Computed values

With AM05, we obtain for SnCo2Fe2Cu2Ge3 in Pmm2 (remark: doubtful: it includes the strain energy of another functional's geometry) an energy of mixing from CuFeCoGe2 and CuFeCoSn2 in the Pmma structure of 21.74 meV/atom. Calculations on SnCoFeCuGe in Pmma with HSE06 (remark: doubtful: the cell and its end members may not have kept one structure) yield an energy of mixing from CuFeCoGe2 and CuFeCoSn2 in the Pmma structure of -98.74 meV/atom.